Calculated properties

LDA predicts that Sn$_2$TeO$_5$ in P$\bar{4}$2$_1$c has a direction-averaged hole mass m$_h$ (harmonic mean) of 3.660 m_e.

r²SCAN gives ordered In$_{0.5}$Al$_{1.5}$S$_{0.5}$Te$_{2.5}$ in Cm a direction-averaged hole mass m$_h$ (harmonic mean) of 0.505 m_e.

mBJ gives rhombohedral LaGaO3 in R-3c (remark: doubtful) a direction-averaged hole mass m$_h$ (harmonic mean) of 1.484 m_e.

r²SCAN gives Bi$_2$SSe$_2$ in C2/m a direction-averaged hole mass m$_h$ (harmonic mean) of 0.452 m_e.

When unstrained HgSe (zinc blende, F-43m) is measured, the hole mass is 0.78 m_e. rev-vdW-DF2 gives cinnabar-type mercury selenide (+3.6% shear deformation between [11$\bar{2}$0] and [1$\bar{1}$00]) a direction-averaged hole mass m$_h$ (harmonic mean) of 0.772 m_e, a median optical excitation energy of 2.923 eV, a strain energy of 1.608 meV per atom and a shear stress τ of 0.539 GPa.

r²SCAN predicts that CdIn2SiO6 in R3 (R3 order with 62% unlike pairs) (remark: doubtful) has a direction-averaged hole mass m$_h$ (harmonic mean) of 2.640 m_e.

mBJ predicts that GaLaN$_2$ in P3$_1$21 (-3.6% strain along the [0001] axis, no transverse cell relaxation) (remark: doubtful) has a direction-averaged hole mass m$_h$ (harmonic mean) of 1.587 m_e.

HSE06+D3(BJ) predicts that C$_{10}$Br$_8$N$_2$ in P2$_1$/c (at 2 GPa) (remark: doubtful) has a direction-averaged hole mass m$_h$ (harmonic mean) of 2.269 m_e.